* CsLa2NaTe4 (P2/m, monoclinic): HSE06 hybrid DFT theoretical E_g^dir 2.215 eV
* titanium monosulphide (Pnma, orthorhombic), keeping the TiSe lattice: r2SCAN meta-GGA theoretical band gap 0.00 eV
* InB5P6 (R3): GFN1-xTB (tight binding) polycrystalline shear modulus in the Voigt-Reuss-Hill approximation 79.35 GPa, Young's modulus (Voigt–Reuss–Hill average) 196.8 GPa, elastic constant C11 242.5 GPa, elastic constant C12 86.49 GPa, elastic constant C13 49.90 GPa, elastic constant C33 277.0 GPa
* Ba4AsBiO (I4mm): DFT (PBEsol) elastic constant C13 21.41 GPa, elastic constant C33 63.22 GPa, elastic constant C44 15.50 GPa, ν_VRH 0.283, longitudinal wave velocity of the polycrystalline aggregate 3.222 km/s, v_t (polycrystal) 1.773 km/s
* Rh2ZrHfSb2 (R3m, rhombohedral): PET-MAD-S 1.6+D3(BJ) (machine-learned potential) lowest ω_opt(Γ) (< 0 if imaginary) 87.24 1/cm
* PtNiRh4La2B2 (I4/mmm, tetragonal): PET-OMat-S (machine-learned potential) enthalpy of formation -0.68 eV/atom
* InGaBSb3 (Cc): r2SCAN meta-GGA (remark: doubtful) conduction-band effective mass 0.26 m0
* BeCu2Cl4 (I-42m), at 4 GPa: HSE03 theoretical E_g^dir 3.899 eV